DFT results

Formula	System	Theory	Remark	Result
non-crystalline Si$_{3}$N$_{4}$ with 4.3 surface NH$_{2}$ and 4.3 surface NH per square nanometer	reaction [C6H5S]* + MoCl5 → Cl* + [C6H5S]MoCl4 at a full inhibitor layer of benzenethiol (bound by PhSH + NH2* → C6H5S* + NH3; 3.4 per nm²), less one molecule per cell,, lateral cell area: 1.16 nm²	r2SCAN+rVV10	not checked against measurements; from a constrained structure, not a true saddle; its edge-sharing tetrahedra may be unusually reactive; one patch of a glass that a learned potential made; the slab has a lower form	apparent barrier (transition state vs. separated reactants) 0.92 eV; surface reaction barrier starting from the adsorbed state 2.20 eV
fluorinated w-ZnO(10$\bar{1}$0) (11.9 F/nm²)	ligand transfer F* + HCl → Cl* + HF, which hands Cl to a top Zn atom (originally bonded to 4 F and 1 O), lateral cell area of 1.34 nm²	transition-state theory on HSE06-D3(BJ)//r2SCAN+rVV10	r2SCAN+rVV10 missed its lab check on barriers; the surface is metastable, as it has a lower form	base-10 logarithm of the forward rate per unoccupied site in s⁻¹, from the gas at 1 Torr, 150 °C 4.9; base-10 logarithm of the forward rate per unoccupied site in s⁻¹, from the gas at 1 Torr, 250 °C 4.4; base-10 logarithm of the forward rate per unoccupied site in s⁻¹, from the gas at 1 Torr, 350 °C 4.1; log10 k$_{ads}$→TS (s⁻¹) at 150 °C, adsorbed state as reactant 11.2; log10 k$_{ads}$→TS (s⁻¹) at 250 °C, adsorbed state as reactant 11.3; log10 k$_{ads}$→TS (s⁻¹) at 350 °C, adsorbed state as reactant 11.4
pristine (100) surface of TiN	reaction BuSH → SBu* + H* (by S-H scission, on the surface's metal atoms; BuSH = butanethiol), 1.16 nm² supercell, gas pressure 10 Pa	transition-state theory on r2SCAN+rVV10	this method missed its lab check on sticking probabilities; a structure isn't fully relaxed; assumes that the H is carried off	log10 of the net turnover frequency in s⁻¹ at 150 °C, neglecting competing reactions 4.4; log10 of the net turnover frequency in s⁻¹ at 250 °C, neglecting competing reactions 4.0; log10 of the net turnover frequency in s⁻¹ at 350 °C, neglecting competing reactions 3.5; log10 of the net turnover frequency in s⁻¹ at 450 °C, neglecting competing reactions 3.1
low-density a-InGaZnO$_{4}$ (ρ = 5.53 g/cm³)	O atom (of a hydroxyl; neighbours Ga at 1.88 Å (which has 4 O), In at 2.18 Å (5 O); H at 0.988 Å; 0.99 Å from the defect) at interstitial H (charge +1; as a hydroxyl; nearest metals Ga at 2.3 Å, In at 2.8 Å, In at 2.9 Å, In at 3.2 Å and In at 3.3 Å)	LAK on r2SCAN geometries	such values missed their lab check; a learned potential made the glass	¹⁷O quadrupolar coupling constant C_Q 7.03 MHz; quadrupolar asymmetry parameter η$_{Q}$ 0.55
amorphous phase of In-Ga-Zn-O with 2:3:1 cation stoichiometry	O atom (of a hydroxyl; neighbours Ga at 1.90 Å (which has 4 O), In at 2.12 Å (6 O); H at 1.004 Å; 1.0 Å from the defect) at interstitial H (charge -1; as a hydroxyl; nearest metals Ga at 2.5 Å, In at 2.5 Å, Ga at 2.6 Å, Ga at 3.0 Å and Ga at 3.0 Å)	r2SCAN ΔSCF	a learned potential made the glass; it may ionize in a larger cell; metals trap two of the electrons, and in HSE06 such forms are almost never as stable as charge +1; without the cell's charged background, about 0.2 eV higher per unit of positive charge	O 1s binding energy relative to the average for oxygen in the defect-free film 1.26 eV
CHNH$_{2}$ on Al-terminated Al$_{3}$Ti(110)	-	optB88-vdW//rev-vdW-DF2	the same calculation in rev-vdW-DF2 missed its lab check	ΔE$_{form}$ with CH$_{4}$, NH$_{3}$ and H$_{2}$ gases as the energy reference 1.33 eV
α-Al$_{2}$O$_{3}$	As at the Al position, ground-state configuration in each charge state	r2SCAN meta-GGA	not checked against measurements	charge-state transition level (+2/0) referenced to the VBM 2.85 eV; pressure coefficient of the (+2/0) transition level relative to the valence band maximum 20 meV/GPa; shift per unit pressure of the (+2/0) trap depth measured from the conduction band edge, E$_{C}$ − E$_{T}$ 30 meV/GPa
Ir_W in a-Ru$_{46}$W$_{28}$N$_{26}$	avg. over sites	r2SCAN meta-GGA	not checked against measurements; a learned potential made the glass; only 2 sites gave a value	energy of substitution with Ir and W chemical potentials taken from the bulk elements 1.15 eV
neutral Mg atom interacting with a neutral Tl atom in vacuum	vs. E$_{cm}$, classical scattering on the repulsive part of V(r), lowest state found	scalar-relativistic Hartree-Fock	not checked against measurements	momentum-transfer cross section at 100 eV 4.09 Å²; momentum-transfer cross section at 300 eV 2.49 Å²; momentum-transfer cross section at 1000 eV 1.27 Å²; momentum-transfer cross section at 3000 eV 0.631 Å²
amorphous In-Ga-Zn oxide (In:Ga:Zn = 1:2:1)	Ga atom (bonded to 5 O at 1.79 to 2.34 Å), defect-free, quenched sample 2	LAK on r2SCAN geometries	such values missed their lab check; a learned potential made the glass	⁷¹Ga quadrupolar coupling constant C_Q -29.6 MHz
a-SiN:H with 20 at.% H (Si$_{44}$N$_{62}$H$_{26}$ model)	one He atom, saddle-point configuration at the bottleneck of a single glass model, ring made of 6 Si and 6 N, centered 1.65 Å from the nearest atom of the undeformed glass, closest gas–glass pair He–H at 1.76 Å	r2SCAN+rVV10	the glass is a bond-switching model	harmonic wavenumber ν̃ of the highest-frequency guest mode in a rigid glass matrix 700 cm⁻¹; 2nd highest harmonic vibrational wavenumber of the guest in the rigid glass 510 cm⁻¹
gaseous AsH(OMe)	name: hydrido(methoxo)arsenic	r2SCAN-D4//ωB97X-D3(BJ)	not checked against measurements	IP_vert 8.22 eV; adiabatic ionization potential 8.04 eV; vertical electron affinity 0.67 eV; adiabatic electron affinity (EA_a) 0.95 eV; vertical electron detachment energy of the anion 1.13 eV